DFT (r2SCAN) gives W2RuPt (Pmm2) a bulk modulus B_0 of 322 GPa.
DFT-PBEsol predicts that face-centered cubic Zr has a bulk modulus B_0 of 96 GPa. In experiments on Zr (P63/mmc), the bulk modulus is 94.7 GPa (300 K, isothermal).